First-principles data

Compound & Symmetry & System & Theory & Remark & Result \\
\hline
Ga6Te3SeS2 & - & sheet & HSE06@PBE & doubtful & valence band maximum below the vacuum level 5.72 eV \\
Al$_3$Co$_6$TaNiTi & Pmm2 & - & DFT (PBEsol) & - & theoretical density 8.308 g/cm^3; average nearest-neighbor distance 2.462 Å; lattice constant a 3.099 Å; cell length b 3.873 Å; lattice parameter c 12.03 Å; Ti–neighbour distance averaged over the 12 closest atoms 2.581 Å \\
(001)-oriented GaW$_4$S$_8$ surface & F-43m & 9.8 Å thick layer & PET-OMat-S (machine-learned potential) & - & γ$_{surf}$ 0.42 J/m^2 \\
ordered Al$_{1.5}$Ga$_{0.5}$O$_3$ & Cm & - & r2SCAN meta-GGA & doubtful: it includes the strain energy of another functional's geometry & formation energy from the elements -2.95 eV atom⁻¹ \\
RuMgN$_2$ & R3m & - & DFT (PBE) & without LO-TO splitting & highest-frequency Γ mode without LO–TO splitting 716 cm-1 \\
L12 InPt$_3$ & Pm-3m & cadmium-on-indium substitution, on 1 of 8 sublattice sites & DFT (PBEsol) & - & lattice constant a 3.987 Å; average distance from the dopant site to its 12 nearest neighbors 2.825 Å; change in average atomic volume -0.096 % \\
L12 Fe3Ni & Pm-3m & (111) surface, 8.0 Å film & DFT (PBEsol) & - & average nearest-neighbor distance 2.467 Å; slab thickness between the outermost nuclei 6.178 Å; minimum interatomic distance 2.459 Å \\
Sb2SSeTe & Pm & - & PBE+D3(BJ) & - & incompressibility 34 GPa \\